First-principles data

| crystal | theory | remark | BDE at 0 K [eV] |
|---|---|---|---|
| gas-phase dissociation SiMe3(OtBu) → SiMe2(OtBu) + CH3 | ωB97M-V//ωB97X-D3(BJ) | not checked against measurements | 4.04 |
| gas-phase AsO₂I fragmenting into AsO₂ and atomic iodine | ωB97M-V//ωB97X-D3(BJ) | not checked against measurements | 1.41 |
| dissociation of gaseous W(C₆H₆)₂ into W(C₆H₆) and C₆H₆ | B2GP-PLYP-D3(BJ)//ωB97X-D3(BJ) | not checked against measurements; a ground state's spin is unsure | 4.48 |
| gas-phase dissociation CrO2HEt → CrO2Et + H | B2GP-PLYP-D3(BJ)//ωB97X-D3(BJ) | not checked against measurements; the double hybrid and the other functionals disagree; spin-contaminated | 3.46 |